{"formula": "tetragonal Ag2InBSe4", "sg": "I-4, no. 82", "case": "Bi dopant on a Se site (Bi_Se), 1 out of 16", "xc": "DD-RSH-CAM", "remark": "doubtful: differences from other cells or methods may come from unequal k-meshes, smearings or other settings", "max. atomic spin moment m_s [μ_B]": 0.176}
{"formula": "Cs2MoOCl5", "sg": "I4mm", "case": "S substituting for O, 1 in 4", "xc": "DFT-r2SCAN", "total spin moment m_s of the cell [μ_B]": 4, "max. atomic spin moment m_s [μ_B]": 0.785}
{"formula": "triclinic RbC2O2", "sg": "P-1, no. 2", "case": "Si dopant on a C site (Si_C), 1 out of 12", "xc": "SOGGA11", "remark": "doubtful: it includes the strain energy of another functional's geometry", "substitution energy E_sub [eV]": -0.1}
{"formula": "TaWS3Se", "sg": "Pm", "case": "sheet, 3 layers", "xc": "rev-vdW-DF2", "computed bandgap [eV]": 0.0}
{"formula": "In3Bi3Se8", "sg": "R-3m", "xc": "DFT (LDA)", "D(E) averaged from about 0.4 eV below to about 0.4 eV above E_F [states/eV per atom]": 0.232}
{"formula": "tetragonal Ca5Zn4Ga (101)", "sg": "P4/mmm, no. 123", "case": "10.6 Å thick layer", "xc": "DFT-HSE06", "computed bandgap [eV]": 0.0}
{"formula": "orthorhombic Nb3Hf2VGeSi2", "sg": "Amm2, no. 38", "xc": "SevenNet-l3i5 (machine-learned potential)", "bulk modulus [GPa]": 152}
{"formula": "cubic HfCrRuAl (110)", "sg": "F-43m, no. 216", "case": "15.4 Å thick layer", "xc": "mBEEF", "remark": "doubtful: it includes the strain energy of another functional's geometry", "surface energy [J m⁻²]": 2.4}
{"formula": "tetragonal InPO4", "sg": "I-4, no. 82", "xc": "DFT-HSE06", "computed minimum direct band gap [eV]": 5.673}
{"formula": "CoNi3", "sg": "P4/mmm", "xc": "DFT-PBEsol", "lowest zone-centre optic mode frequency (negative when imaginary) [cm^-1]": 163.1}
{"formula": "tetragonal Ga5As3Sb2", "sg": "I-4m2, no. 119", "xc": "DFT-HSE06", "computed largest gap near E_F [eV]": 0.720, "computed energy of the lowest unoccupied state relative to the highest occupied state [eV]": 0.720, "experiment": "GaAs0.6Sb0.4 (alloy, F-43m): band gap = 0.95 eV (298 K, E0 transition; flash-evaporated films and bulk samples, optical measurement)"}
{"formula": "MoSi2-type Au2Al (101)", "case": "12.4 Å thick layer", "xc": "vdW-DF", "electron work function [eV]": 4.5}
{"formula": "Tl2ZrBr6", "sg": "C2/m", "case": "(110) surface, 11.9 Å film", "xc": "HSE12", "remark": "doubtful: the cells may differ in a second way, such as a distortion that only some of them made, so their differences needn't come from the stated change", "valence band maximum below the vacuum level [eV]": 7.7}
{"formula": "tetragonal MnFeAl (101)", "sg": "P4/nmm, no. 129", "case": "10.7 Å thick layer", "xc": "MVS", "magnetic moment [Bohr magnetons per atom]": 1.9}
{"formula": "LaBi2AlO6", "sg": "R3", "case": "neutral Bi vacancy (site 1 of 2), 30-atom cell", "xc": "DFT-r2SCAN", "mean radial displacement of the defect's first coordination shell (positive outward) [Å]": 0.191, "max. displacement of host atoms [Å]": 0.386}
{"formula": "MoReS4", "sg": "Pm", "case": "Cl substituting for S (site 6 of 8), 1 in 16", "xc": "r2SCAN+rVV10+SOC", "computed largest gap near E_F [eV]": 0.316, "computed energy of the lowest unoccupied state relative to the highest occupied state [eV]": 0.000}